Sr2CrNbO6 (space group C2/m, monoclinic)
functional: TASK
remark: not the ground state
largest spin moment on one atom: 2.946 μB

SrRuPb2O6(0 0 1) surface (space group P2_1/c, monoclinic), 4.1 Å thin film
functional: GGA-PBEsol
largest spin moment on one atom: 0.000 μB